According to r2SCAN, Sc2Rh3Pt3 (Pmmm) has a plasma frequency ω_p of 5.63 eV, an rms Fermi velocity ⟨v_F²⟩^(1/2) of 5.07 ×10⁵ m/s, a ρ_0 × λ of 8.31 ×10⁻¹⁶ Ω m², a lowest Drude plasma frequency of 5.45 eV, a maximum Drude plasma frequency of 5.77 eV and a product of resistivity and electron mean free path along the most favourable axis of 7.87 ×10⁻¹⁶ Ω m².

According to r2SCAN, Pt2NiSi (No. 69) has a plasma frequency ω_p of 2.46 eV, an rms Fermi velocity ⟨v_F²⟩^(1/2) of 3.50 ×10⁵ m/s, a ρ_0 × λ of 29.6 ×10⁻¹⁶ Ω m², a lowest Drude plasma frequency of 2.19 eV, a maximum Drude plasma frequency of 2.67 eV and a product of resistivity and electron mean free path along the most favourable axis of 25.0 ×10⁻¹⁶ Ω m².

At the r2SCAN level, Y2Co3CuGe4 (No. 115) shows a plasma frequency ω_p of 2.50 eV, an rms Fermi velocity ⟨v_F²⟩^(1/2) of 2.73 ×10⁵ m/s, a ρ_0 × λ of 23.5 ×10⁻¹⁶ Ω m², a lowest Drude plasma frequency of 1.75 eV, a maximum Drude plasma frequency of 2.80 eV and a product of resistivity and electron mean free path along the most favourable axis of 19.5 ×10⁻¹⁶ Ω m².

According to r2SCAN, VCrCoSi (No. 216) has a plasma frequency ω_p of 0.27 eV and an rms Fermi velocity ⟨v_F²⟩^(1/2) of 1.47 ×10⁵ m/s.